DFT results

When an added Sn atom (bonded to 5 O at 1.96 to 2.13 Å; 0.5 Å into the amorphous InGaZnO4 from the interface) at Sn on Ga's site with added H (charge +2; 1.1 Å into the amorphous InGaZnO4 from the interface) in a stack of a-Al₂O₃-coated a-InGaZnO₄ is calculated with HSE06 ΔSCF (remark: atoms' shifts narrowly missed their lab check; one small model of the interface; includes a wider rearrangement of the stack), the Sn 3d5/2 BE vs. amorphous InGaZnO₄ VBM (calibrated to one measured line) is 485.19 eV. We ran HSE06 ΔSCF on a Si atom (bonded to 4 O at 1.59 to 1.85 Å; 2.7 Å from the defect's centre; 5.6 Å into the amorphous SiO2 from the interface) at an O vacancy (charge +2; 5.5 Å into the amorphous SiO2 from the interface) in a stack of SiO₂-on-GaN heterostructure with (11̄00) substrate orientation (remark: atoms' shifts narrowly missed their lab check; one small model of the interface; the frozen core made Si's shifts 12% too large in test molecules) and found that its Si 2p core-level shift with respect to the mean binding energy in the interior of a-SiO₂ without the defect is 2.66 eV. When the reaction Zr(N(CH3)2)3(Cp)* → Zr(N(CH3)2)3* + (Cp)* on Al-terminated D023-ZrAl3(110) is calculated with harmonic transition-state theory on r2SCAN+rVV10//rev-vdW-DF2 (remark: the same calculation in rev-vdW-DF2 missed its lab check on barriers; only an estimate, as no saddle converged), the 200 °C forward rate constant, log10(k/s⁻¹) is 1.0, the 300 °C forward rate constant, log10(k/s⁻¹) is 3.3, the 400 °C forward rate constant, log10(k/s⁻¹) is 4.9, the log10 of the reverse rate coefficient in s⁻¹ per surface site at 300 °C, for unit coverages of the reacting species is -4.3 and the log10 of the probability of reaction per surface impingement from the gas at 300 °C is -2.8. We ran ωB97M-V//ωB97X-D3(BJ) on the gas-phase dissociative electron attachment e⁻ + ScH(NMe2)2 → Sc(NMe2)2 + H⁻ (remark: not checked against measurements) and found that its 0 K thermochemical threshold energy is 2.52 eV.